Calculated properties

formula & case & functional & remark & trajectory's peak potential energy above that of the defect-free crystal [eV] \\
\hline
Sb₂Te₃ (antimony telluride) & Sb recoil, tetradymite structure, PKA bonded to 6 Te, 140-atom supercell at 0 K, r2SCAN+rVV10 lattice constants, recoil direction [-0.07 1 -0.93 -0.04], 44° off the nearest bond direction, impact parameter 2.0 Å to the Sb atom 3.8 Å ahead, single trajectory at a PKA energy of 9.95 eV & RPBE on r2SCAN geometries & not checked against measurements & 6.65 \\
BN (boron nitride) & N recoil, hexagonal BN structure, atom with 3 B neighbours, 192 atoms at 0 K, lattice from r2SCAN+rVV10, recoil direction [1 -0.27 -0.73 -0.74] (64° from a bond), passing 0.7 Å from the B atom 4.0 Å along the path, one run with a 29.7 eV recoil & RPBE on r2SCAN geometries & not checked against measurements & 21.12 \\